DFT results

Calculations on a vacant oxygen site near the boundary between amorphous SiO₂ and the (2̄01) face of β-phase Ga₂O₃ (at a depth of 1.0 Å inside the β-Ga₂O₃, measured from interface 1) with TASK (remark: one site in one model; a metastable level in HSE06; the same calculation in HSE06 missed its lab check) yield a transition level above valence band of β-Ga2O3 (+2/+1) of 1.73 eV and a transition level above valence band of β-Ga2O3 (+1/0) of 1.53 eV.